Simulation summary

| compound | space group | theory | remark | heat of formation [eV/atom] |
|---|---|---|---|---|
| lanthanum scandium bismuth phosphide (La2Sc2Bi2P) | I4/mmm | optPBE-vdW | doubtful: it includes the strain energy of another functional's geometry | -1.02 |
| Sc6GeTe2S3 | C2 | r²SCAN | - | -1.64 |